DFT results

[LDA] vanadium sulfide (VS2), two-dimensional crystal, +3% uniaxial strain in its plane, at right angles to a shortest lattice vector, other dimensions held: density of states within about 0.2 eV of the Fermi level = 0.638 states/eV per atom, spin polarisation near the Fermi level = -23.74 %, largest spin moment on one atom = 0.767 μB
[MACE-MPA-0 (machine-learned potential)] Sc2CdSi2O8 (space group P-3c1, trigonal): elastic constant C44 = 19.15 GPa, Poisson's ratio (Hill average) = 0.375, longitudinal speed of sound in a polycrystal = 5.824 km/s, transverse speed of sound in a polycrystal = 2.603 km/s, elastic Debye temperature = 357.1 K
[PBE+D3(BJ)] zirconium sulfide (ZrS2) (space group P6_3mc, hexagonal): hole mass (harmonic mean over directions) = 0.689 m_e
[PBEsol+D3] ordered Sn0.5Si0.5O2 (space group P2_12_12, orthorhombic): mean electron effective mass = 0.27 electron masses
[GGA-PBEsol] Fe2Co5Ni (space group P4/mmm): lattice constant a = 2.445 Å, lattice constant c = 14.14 Å, density = 9.136 g/cm³, mean distance to the nearest neighbour = 2.443 Å
[EAM (force field)] intermetallic Fe6CoNi (space group Amm2, orthorhombic): lowest optical phonon at the zone centre (negative if imaginary) = 98.85 cm⁻¹
[PBE+U] gadolinium rhenium aluminum boride (Gd2Re3Al2B4) (space group C2/c, monoclinic): calculated gap between filled and empty bands at the mesh's k-points, which can be wider than the band gap (0 if under 0.1 eV) = 0.00 eV
[GGA-PBEsol] molybdenum vanadium selenide (MoV3Se8) (space group C2/m, monoclinic), -1.6% biaxial strain in the (001) plane: net magnetic moment = 0.3 μB per atom
[SevenNet-0 (machine-learned potential)] BAl5As6 (space group Pmm2, orthorhombic): formation energy = -0.3 eV per atom
[r²SCAN] beta-ZnNi (space group Pm-3m, cubic), -3.6% uniaxial strain along [001], other dimensions held: lowest optical phonon at the zone centre (negative if imaginary) = 262.2 cm⁻¹
[GGA-PBEsol] SnWO5 (space group Pm), +2.4% uniaxial strain along [100], other dimensions held: energy relative to the unstrained cell = 5.032 meV/atom, uniaxial stress, positive in tension = 5.015 GPa
[r²SCAN] magnesium tin oxide (MgSnO3) (space group Pnma, orthorhombic) (remark: doubtful): hole mass (harmonic mean over directions) = 2.000 m_e